First-principles data

Within HSE06 ΔSCF on r2SCAN+rVV10 geometries, a surface Hf atom (bonded to 6 O, and to F of the adsorbate; 1.7 Å below the adsorbate-free surface's top heavy atom; one of 2 alike) beside reacted ClF3 (split into ClF2 (on Hf) and F (on Hf)) on hydroxyl-covered monoclinic HfO$_{2}$($\bar{1}$11) with OH densities of 2.3 nm⁻² (terminal) and 2.3 nm⁻² (bridging) (at a coverage of 0.76/nm²) (remark: its lab check passed, but had no case like this; its calibration, in a metal, may not carry over; other products may be lower; less sure for a transition metal in a compound) is found to have a Hf 4f7/2 binding energy (referenced to the vacuum level of the adsorbate-free surface, calibrated to one measured line) of 21.49 eV.